{"compound": "monoclinic NdTm3S6", "space_group": "#11", "system": "for T = 300 K", "method": "r2SCAN", "ω at 50% κph accumulation [cm⁻¹]": 44, "ω at 90% κph accumulation [cm⁻¹]": 101}
{"compound": "rhombohedral Cu2Cr3TiS8", "space_group": "#166", "system": "for T = 600 K", "method": "r2SCAN", "ω at 50% κph accumulation [cm⁻¹]": 42, "ω at 90% κph accumulation [cm⁻¹]": 113}
{"compound": "orthorhombic Ag2MnSiSe4", "space_group": "#31", "system": "for T = 300 K", "method": "r2SCAN+rVV10", "ω at 50% κph accumulation [cm⁻¹]": 21, "ω at 90% κph accumulation [cm⁻¹]": 103}
{"compound": "Zr3O3N2", "space_group": "Cm", "system": "at 300 K", "method": "r2SCAN", "ω at 50% κph accumulation [cm⁻¹]": 69, "ω at 90% κph accumulation [cm⁻¹]": 202}
{"compound": "spinel CdIn2O4", "space_group": "Fd-3m", "system": "at 300 K", "method": "r2SCAN", "ω at 50% κph accumulation [cm⁻¹]": 43, "ω at 90% κph accumulation [cm⁻¹]": 138}
{"compound": "orthorhombic FeAl2TeO8", "space_group": "#65", "system": "for T = 600 K", "method": "r2SCAN+U", "ω at 50% κph accumulation [cm⁻¹]": 130, "ω at 90% κph accumulation [cm⁻¹]": 387}
{"compound": "hexagonal ScAlCO", "space_group": "#186", "system": "for T = 600 K", "method": "r2SCAN", "ω at 50% κph accumulation [cm⁻¹]": 136, "ω at 90% κph accumulation [cm⁻¹]": 313}
{"compound": "33R-SiC", "system": "for T = 300 K", "method": "r2SCAN", "ω at 50% κph accumulation [cm⁻¹]": 186, "ω at 90% κph accumulation [cm⁻¹]": 361}